Calculated properties

PBEsol on HSE06 geometries gives a Zr_{Hf}-Lu_{Hf} pair in monoclinic hafnium(IV) oxide (charge +1, spin 1, about C1 symmetry, nucleus: O with 1 Zr at 2.07 Å, 1 Hf at 2.10 Å, 1 O at 2.34 Å and 1 Lu at 2.43 Å, 2.95 Å from the atom with the most spin) a ¹⁷O hyperfine coupling (Axx + Ayy + Azz)/3 of -13.8 MHz, an anisotropic part b of the ¹⁷O hyperfine interaction (A∥ = a_iso + 2b) of -29.3 MHz, an eQV_zz/h at the ¹⁷O nucleus of -6.38 MHz and an atomic spin population (Voronoi partitioning) of 0.407 electrons.